DFT results

Al_Si near the interface of SiO$_2$ with the polar (0001) and (000-1) faces of 4H-SiC, in the 4H-SiC, 0.6 Å away from interface 1 with SiO$_2$, Si face (0001) / HISS (remark: one site in one model; shallow levels aren't counted) / most stable defect charge state at the valence-band edge of 4H-SiC: 0.00 e / most stable charge state when E$_F$ lies at the CBM of 4H-SiC: -1 e
vacancy on the Si site near the Al$_2$O$_3$-on-4H-SiC(0001) interface, Si-face (0001) 4H-SiC/Al$_2$O$_3$ interface 1, 0.8 Å into the 4H-SiC, 3C+1O coordination / r2SCAN meta-GGA (remark: one site in one model; shallow levels aren't counted; the defect moves or rebonds away from this site) / most stable defect charge state at the valence-band edge of 4H-SiC: 2 e / most stable charge state when E$_F$ lies at the CBM of 4H-SiC: -4 e